Crystal	Symmetry	Functional	Result
AgSbSe2	C2/c	r2SCAN+rVV10	46 component of the elastic stiffness tensor in Voigt notation -8.3 GPa
V(SO$_4$)F	No. 2	r2SCAN+U	calculated VBM–CBM gap 1.28 eV
LiSc$_2$SbO$_6$	No. 146	DFT-r2SCAN	number of 3d electrons per scandium atom in filled states 1.1; VBM-referenced center of mass of the occupied Sc 3d partial DOS -2.08 eV; number of 5s electrons per antimony atom in filled states 0.7; VBM-referenced center of mass of the occupied Sb 5s partial DOS -7.00 eV; number of 5p electrons per antimony atom in filled states 1.0; VBM-referenced center of mass of the occupied Sb 5p partial DOS -3.87 eV
U2SiO8·2H2O	Fddd	DFT-r2SCAN	mean atoms-in-molecules (AIM) basin volume for U 14.4 Å^3; mean atoms-in-molecules (AIM) basin volume for H 2.0 Å^3; mean atoms-in-molecules (AIM) basin volume for Si 2.9 Å^3; mean atoms-in-molecules (AIM) basin volume for O 16.5 Å^3
IrSbS$_4$	No. 12	r2SCAN+rVV10	VBM-referenced center of mass of the occupied S 3p partial DOS -3.25 eV
Cd$_3$TeS$_2$	No. 43	DFT-r2SCAN	E$_g$ (r2SCAN, no SOC) 1.23 eV
TiSn4O10	P-1	DFT-r2SCAN	45 component of the elastic stiffness tensor in Voigt notation -1.9 GPa; 46 component of the elastic stiffness tensor in Voigt notation 0.9 GPa; 56 component of the elastic stiffness tensor in Voigt notation 48.6 GPa
VFeRu	No. 164	DFT-r2SCAN	Im ε$_{inter}$ at ħω = 0.5 eV 127; Im ε$_{inter}$ at ħω = 0.75 eV 48; Im ε$_{inter}$ at ħω = 1 eV 37; Im ε$_{inter}$ at ħω = 1.25 eV 40; Im ε$_{inter}$ at ħω = 1.5 eV 36; Im ε$_{inter}$ at ħω = 2 eV 32
CsK$_2$InP$_2$	No. 72	r2SCAN+rVV10 shifted to the HSE06 gap	refractive index n (λ → ∞) 2.52; clamped-ion dielectric permittivity ε(∞) 6.33; index of refraction at 589 nm 2.92; birefringence in the long-wavelength limit 0.136; Δn at 589 nm 0.183; direct-transition absorption onset at α = 1 × 10⁴ cm⁻¹ 1.53 eV
GaW$_4$S$_8$	No. 216	DFT-r2SCAN	bare plasma frequency ω$_{pl}$ 1.01 eV; Fermi velocity v$_F$ (rms) 1.01 ×10⁵ m/s; λ × ρ$_0$ 51.2 ×10⁻¹⁶ Ω m²; spin polarization of the current -100 %
Pb$_2$ZrTiO$_6$	No. 160	r2SCAN shifted to the HSE06 gap	direct-transition absorption onset at α = 1 × 10⁴ cm⁻¹ 3.97 eV; calculated E$_{onset}$ − E$_g$ 0.09 eV; direct-transition absorption onset at α = 10 × 10⁴ cm⁻¹ 4.54 eV; direct-transition absorption coefficient α(589 nm) 0.00 per μm; ideal PCE at 0.5 μm absorber thickness (direct transitions only) 0.0 %
Ca2Ni2Ga3	C2/m	DFT-r2SCAN	L* 77; color coordinate a* -1; colour coordinate b* 2; C* value in CIELAB color space 3
C$_{13}$H$_{11}$N$_7$O$_3$	No. 13	r2SCAN+rVV10	average Bader charge of C 0.68 e; average Bader charge of H 0.23 e; average Bader charge of O -1.25 e; average Bader charge of N -1.09 e
Zr$_2$Se$_3$S$_3$	No. 6	r2SCAN+rVV10	energy above the hull (EAH) 50 meV per atom; crystal binding energy relative to isolated atoms 4.97 eV atom⁻¹; crystal density 4.67 g cm⁻³
C$_{12}$H$_{11}$FO$_4$S	No. 2	r2SCAN + SOC	valence-band spin splitting Δ$_v$ 0.00 meV; coefficient α of the SOC-induced valence-band spin splitting 0.00 eV Å; spin-splitting energy ΔE (CB) 0.00 meV; conduction-band spin-splitting coefficient α 0.00 eV Å
RaCo$_3$V$_2$O$_8$(OH)$_2$	No. 166	DFT-HSE06	calculated minimum vertical gap between the valence and conduction bands 3.82 eV; calculated band gap with SOC 3.69 eV